DFT results

r2SCAN gives amorphous Fe0.72Co0.14B0.14 (remark: a learned potential made the glass) a harmonic heat capacity (500 K) of 0.475 J/(g K) and a harmonic heat capacity (600 K) of 0.482 J/(g K).
r²SCAN+rVV10 predicts that amorphous Ge43Te38Se19 (remark: a learned potential made the glass) has a harmonic heat capacity (500 K) of 0.260 J/(g K) and a harmonic heat capacity (600 K) of 0.261 J/(g K).
r²SCAN+rVV10 gives amorphous Si0.56B0.25Ge0.1Li0.09O1.74 (remark: a learned potential made the glass) a harmonic heat capacity (500 K) of 0.974 J/(g K) and a harmonic heat capacity (600 K) of 1.04 J/(g K).
r²SCAN+rVV10 gives amorphous Si-H (5 at.% H, balance Si, ρ = 2.381 g/cm³) (remark: a learned potential made the glass) a harmonic heat capacity (100 K) of 0.295 J/(g K), a harmonic heat capacity (150 K) of 0.458 J/(g K), a harmonic heat capacity (200 K) of 0.583 J/(g K), a harmonic heat capacity (250 K) of 0.670 J/(g K), a harmonic heat capacity (300 K) of 0.730 J/(g K) and a harmonic heat capacity (400 K) of 0.803 J/(g K).
r²SCAN+rVV10 gives amorphous As0.39Te0.33Se0.28 (remark: a learned potential made the glass) a harmonic heat capacity (100 K) of 0.200 J/(g K), a harmonic heat capacity (150 K) of 0.231 J/(g K), a harmonic heat capacity (200 K) of 0.245 J/(g K), a harmonic heat capacity (250 K) of 0.252 J/(g K), a harmonic heat capacity (300 K) of 0.257 J/(g K) and a harmonic heat capacity (400 K) of 0.261 J/(g K).
r²SCAN+rVV10 gives amorphous Si50Te50 oxide (remark: a learned potential made the glass) a harmonic heat capacity (100 K) of 0.203 J/(g K), a harmonic heat capacity (150 K) of 0.294 J/(g K), a harmonic heat capacity (200 K) of 0.366 J/(g K), a harmonic heat capacity (250 K) of 0.422 J/(g K), a harmonic heat capacity (300 K) of 0.468 J/(g K) and a harmonic heat capacity (400 K) of 0.532 J/(g K).
r²SCAN+rVV10 gives amorphous Ge0.3As0.39Te0.31 (remark: a learned potential made the glass) a harmonic heat capacity (100 K) of 0.197 J/(g K), a harmonic heat capacity (150 K) of 0.233 J/(g K), a harmonic heat capacity (200 K) of 0.250 J/(g K), a harmonic heat capacity (250 K) of 0.258 J/(g K), a harmonic heat capacity (300 K) of 0.263 J/(g K) and a harmonic heat capacity (400 K) of 0.268 J/(g K).
r²SCAN+rVV10 predicts that amorphous Ti0.49Hf0.28Ta0.23O2.115 (remark: a learned potential made the glass) has a harmonic heat capacity (100 K) of 0.150 J/(g K), a harmonic heat capacity (150 K) of 0.232 J/(g K), a harmonic heat capacity (200 K) of 0.298 J/(g K), a harmonic heat capacity (250 K) of 0.347 J/(g K), a harmonic heat capacity (300 K) of 0.384 J/(g K) and a harmonic heat capacity (400 K) of 0.432 J/(g K).